Calculated properties

Within rVV10, Hf4MoN4 in I4/m is found to have a density of states N(E) averaged over approximately E_F ± 0.2 eV of 0.209 states/eV per atom.

Nb4W5 in I4/mmm (+3.6% uniaxial strain along [110], other dimensions held) was studied in HSE, where its density of states N(E) averaged over approximately E_F ± 0.2 eV equals 0.522 states/eV per atom, its strain energy equals 21.87 meV/atom and its stress along the uniaxial loading direction (positive for tension) equals 11.38 GPa.

Ti2Co3Cu in R-3m was studied in r2SCAN+SOC (remark: doubtful), where its density of states N(E) averaged over approximately E_F ± 0.2 eV equals 0.942 states/eV per atom, its maximum local spin moment equals 1.552 μB and its magnitude of the largest atomic orbital magnetic moment equals 0.057 μB.

CrRh5 in P4/mmm (+2.4% uniaxial strain along [100]) was studied in MS-B86bl, where its density of states N(E) averaged over approximately E_F ± 0.2 eV equals 1.085 states/eV per atom, its strain energy equals 10.33 meV/atom and its stress along the uniaxial loading direction (positive for tension) equals 10.35 GPa.